| formula | space group | case | method | result |
|---|---|---|---|---|
| Y2AgAl8 | P4/mmm | neutral Al vacancy defect (VAl) (site 1 of 3), 33-atom supercell | r²SCAN | mean density of states in a window of roughly ±0.4 eV centred on EF 0.321 states/eV per atom |
| Mo15Si2Sb10 | Cm | closely spaced impurity pair | HSE | mean density of states in a window of roughly ±0.4 eV centred on EF 0.387 states/eV per atom |
| AgInSe2 | R-3m | Ga on the In site (GaIn), substituted fraction x = 1/7 | AM05 | mean density of states in a window of roughly ±0.4 eV centred on EF 0.341 states/eV per atom |
| Cu3Au-type Pt3Sn | - | Mo on the Sn site (MoSn), substituted fraction x = 1/8 | r2SCAN+rVV10 | mean density of states in a window of roughly ±0.4 eV centred on EF 0.436 states/eV per atom; spin polarization near EF 19.36 %; net μ_spin per cell 1.879 Bohr magnetons; maximum spin magnetic moment on a single atom 1.338 Bohr magnetons |
| Mg2La | P63/mmc | neutral La antisite on the Mg site (LaMg) (site 2 of 2), 36-atom supercell | rMS-RPBEl | mean density of states in a window of roughly ±0.4 eV centred on EF 1.059 states/eV per atom |
| YNiZn4 | P-6m2 | Li on the Zn site (LiZn) (6-fold site), substituted fraction x = 1/24 | GGA-PBEsol | mean density of states in a window of roughly ±0.4 eV centred on EF 0.543 states/eV per atom |
| Y5Sc3 | P4mm | neutral Sc vacancy defect (VSc) (next to 6 Sc and 6 Y), 32-atom supercell | HSEsol | mean density of states in a window of roughly ±0.4 eV centred on EF 1.417 states/eV per atom |
| Rh3In | I4/mmm | - | HSE | mean density of states in a window of roughly ±0.4 eV centred on EF 0.539 states/eV per atom |
| SrMo15 | R-3m | far pair | GGA-PBEsol | mean density of states in a window of roughly ±0.4 eV centred on EF 0.655 states/eV per atom |
| Co5Ga3 | Cmmm | In on the Ga site (InGa) (8-fold site), substituted fraction x = 1/12 | r²SCAN | mean density of states in a window of roughly ±0.4 eV centred on EF 0.539 states/eV per atom; spin polarization near EF -27.30 %; net μ_spin per cell 24.34 Bohr magnetons; maximum spin magnetic moment on a single atom 2.189 Bohr magnetons |
| Ba3Fe2InO9 | P-3m1 | neutral Fe vacancy defect (VFe), 30-atom supercell | GGA-PBEsol | mean density of states in a window of roughly ±0.4 eV centred on EF 0.503 states/eV per atom; maximum spin magnetic moment on a single atom 2.212 Bohr magnetons |
| L12 TiPt3 | - | - | r2SCAN+SOC | mean density of states in a window of roughly ±0.4 eV centred on EF 0.655 states/eV per atom |
| RuAl5 | I4/mcm | Si on the Al site (SiAl) (2-fold site), doped with 2.5% silicon | TM | mean density of states in a window of roughly ±0.4 eV centred on EF 0.437 states/eV per atom |
| ScPdGe | P31m | Pb on the Ge site (PbGe) (next to 6 Pd and 3 Sc), substituted fraction x = 1/9 | GGA-PBEsol | mean density of states in a window of roughly ±0.4 eV centred on EF 0.543 states/eV per atom |
| Sc5Ir3 | P-1 | Hf on the Sc site (HfSc) (site 2 of 3), substituted fraction x = 1/20 | MS-B86bl | mean density of states in a window of roughly ±0.4 eV centred on EF 0.714 states/eV per atom |
| Sr2Pd6Ge3 | P31m | Zr on the Sr site (ZrSr), substituted fraction x = 1/6 | OFR2 | mean density of states in a window of roughly ±0.4 eV centred on EF 0.519 states/eV per atom |
| LaAl2Sn2 | Fmmm | - | GGA-PBEsol | mean density of states in a window of roughly ±0.4 eV centred on EF 0.690 states/eV per atom |
| β-LiPb | Pm-3m | In substituting for Pb, 1 in 16 | GGA-PBEsol | mean density of states in a window of roughly ±0.4 eV centred on EF 0.350 states/eV per atom |
| FeCo6Ga3 | P21/m | - | HSE | mean density of states in a window of roughly ±0.4 eV centred on EF 0.300 states/eV per atom; spin polarization near EF -19.92 %; maximum spin magnetic moment on a single atom 3.275 Bohr magnetons |
| gamma2-Mn5Al8 | R3m | Pd on the Mn site (PdMn) (next to 6 Al and 6 Mn), substituted fraction x = 1/10 | HSE12s | mean density of states in a window of roughly ±0.4 eV centred on EF 0.356 states/eV per atom; spin polarization near EF -9.25 %; net μ_spin per cell 36.33 Bohr magnetons; maximum spin magnetic moment on a single atom 4.361 Bohr magnetons |
| La8GeSe7 | I4/mmm | - | LDA | mean density of states in a window of roughly ±0.4 eV centred on EF 0.479 states/eV per atom |
| Hf2V3Fe | P63/mmc | - | r²SCAN | mean density of states in a window of roughly ±0.4 eV centred on EF 0.922 states/eV per atom |
| ZrAl2Si | I4/mmm | - | r²SCAN | mean density of states in a window of roughly ±0.4 eV centred on EF 0.342 states/eV per atom |
| Ni6GeTe2 | I4mm | S on the Te site (STe) (8-fold site), substituted fraction x = 1/8 | EV93 | mean density of states in a window of roughly ±0.4 eV centred on EF 0.666 states/eV per atom |